DFT results

In2AlSb3 in Cc / RPBE / calculated smallest direct gap 0.356 eV
monoclinic Bi2AgRbO4 in C2, monoclinic, at the lattice parameters of RbKBi2O4 / HSE06@PBE / calculated smallest direct gap 2.481 eV